Computed values

Crystal & Symmetry & System & Functional & Remark & Mode KE fraction on C at 1.41 Å from the defect C (maximum over 2 such atoms) & Fraction of the mode's kinetic energy on a C atom 1.41 Å from the defect C (smaller fraction of 2 such atoms) & Proportion of the vibrational mode's kinetic energy localised on the carbon of the defect \\
\hline
4H-silicon carbide & P6_3mc, No. 186 & complex of a vanadium-for-silicon substitution and a native carbon interstitial, 4H polytype, charge +3, Cs symmetry, local vibrational mode: the 2nd highest of 4 & r2SCAN & may lie within the host's longitudinal optical band & 0.52 & 0.27 & 0.10 \\